Computed values

According to MACE-MPA-0 (machine-learned potential), ordered Rb0.5K0.5AgCl3 (P-1) (under an applied pressure of 2 GPa) has a V/N of 27 A^3/atom.
At the MACE-MPA-0 (machine-learned potential) level, MoCu2 (I4/mmm) shows a V/N of 13 A^3/atom.
At the r²SCAN+D3(BJ) level, C2H8IN (C2/m) (at 3 GPa) shows a V/N of 9 A^3/atom.
According to PET-MAD-S 1.6 (machine-learned potential), chalcopyrite CdSiAs2 (I-42d) has a V/N of 24 A^3/atom.
According to DFT (LDA), Au2Al2C3 (R3m) (at 3 GPa) has a V/N of 13 A^3/atom.
At the MACE-MPA-0 (machine-learned potential) level, TaNb3C2N2 (P3m1) shows a V/N of 11 A^3/atom.
At the DFT-PBEsol level, CoNi4Ag3 (P4mm) (-1.5% biaxial strain in the (100) plane) shows a V/N of 13 A^3/atom.
At the MACE-MPA-0 (machine-learned potential) level, Nb4CoPtAl6 (P-3m1) (-2.4% biaxial strain in the (0001) plane) shows a V/N of 15 A^3/atom.